{"compound": "Rh5Ge3", "system": "(100) film, about 14 Å thick", "method": "hybrid DFT (HSE06)", "vacuum work function [eV]": 4.56}
{"compound": "Hg₂Zn₂SeTe₃", "space_group": "No. 156", "system": "(112̄0) facet, 10.9-Å-thick slab", "method": "HSEsol", "calculated smallest direct gap [eV]": 1.472}
{"compound": "Fe₄Co₃Pd", "space_group": "No. 141", "system": "(1 1 0) facet, 8.1-Å-thick slab", "method": "DFT (r2SCAN)", "magnetization M [μB/atom]": 2.25}
{"compound": "Ca₄Au₃Sb", "space_group": "No. 139", "system": "neutral Au monovacancy (VAu) (14-fold site), 32-site supercell", "method": "DFT (r2SCAN)", "remark": "doubtful", "N(E) within ~0.4 eV of E_F [states/eV per atom]": 0.456}
{"compound": "Ga₄Al₂P₃As₃", "space_group": "No. 115", "system": "Si atom occupying a Ga lattice site (SiGa) (site 1 of 2), sublattice concentration 1/16", "method": "MACE-MPA-0 (machine-learned potential)", "substitution energy E_sub [eV]": 0.74}
{"compound": "CaCuBi", "space_group": "No. 62", "system": "(0 1 0) facet, 6.9-Å-thick slab", "method": "DFT (PBEsol)", "average nearest-neighbor distance [Å]": 2.814, "film thickness (nucleus to nucleus) [Å]": 5.046, "shortest interatomic contact [Å]": 2.693}
{"compound": "V₃SnO₈", "space_group": "No. 3", "system": "Bi atom occupying a vanadium lattice site (Bi_{V}) (site 2 of 3), sublattice concentration 1/6", "method": "HSEsol", "cell spin magnetic moment [Bohr magnetons]": 4, "maximum local spin moment [Bohr magnetons]": 1.777}
{"compound": "TlFeS₂", "space_group": "No. 12", "method": "PBEsol+DMFT", "remark": "not the ground state", "largest long-lived d-shell local moment in the paramagnetic state [Bohr magnetons]": 0.693, "max. instantaneous d moment [Bohr magnetons]": 1.949}
{"compound": "bcc Cr", "system": "Y on a lattice site (YCr), sublattice concentration 1/32", "method": "DFT-LDA", "N(E) within ~0.4 eV of E_F [states/eV per atom]": 0.759}
{"compound": "Sb₂AsS₂", "space_group": "No. 12", "system": "Ga atom occupying an As lattice site (GaAs), x_Ga = 16.7%", "method": "rVV10", "N(E) within ~0.4 eV of E_F [states/eV per atom]": 0.058}
{"compound": "Ga₅N₄As", "space_group": "No. 160", "system": "P atom occupying a N lattice site (PN) (site 2 of 4), sublattice concentration 1/16", "method": "N12", "N(E) within ~0.4 eV of E_F [states/eV per atom]": 0.083}
{"compound": "ZrCo5NiSi6", "space_group": "Cmm2", "method": "DFT (PBEsol)", "mean Ni–neighbor distance (10 nearest neighbors) [Å]": 2.419}
{"compound": "Ca₂SnBiO₆", "space_group": "No. 146", "system": "neutral Sn-on-Ca antisite defect (SnCa) (site 1 of 2), 30-site supercell", "method": "hybrid DFT (HSE06)", "remark": "doubtful: the average over energy may be far from the value at the Fermi level itself, and can even change the other way", "N(E) within ~0.4 eV of E_F [states/eV per atom]": 0.075}
{"compound": "GdNi4As2", "space_group": "P42/mnm", "system": "(001) surface, 9.3 Å film", "method": "HSE12s", "N(E) within ~0.2 eV of E_F [states/eV per atom]": 0.158, "spin polarization near the Fermi level [%]": 77.88, "maximum local spin moment [Bohr magnetons]": 7.199}
{"compound": "La₂Pd₄InAl₃", "space_group": "No. 21", "system": "Fe atom occupying an Al lattice site (FeAl) (5-fold site), sublattice concentration 1/9", "method": "DFT (PBEsol)", "substitution energy E_sub [eV]": 2.14}
{"compound": "Ti₂Pd₂Au₂InAl", "space_group": "No. 115", "method": "rev-vdW-DF2", "N(E) within ~0.4 eV of E_F [states/eV per atom]": 0.617}